HSE06@PBE run on w-BN, +2% equibiaxial strain in (10-10), other strain components zero finished: calculated VBM–CBM gap = 6.55 eV [lab value: unstrained BN (hexagonal, P63/mmc): band gap 6.0 eV]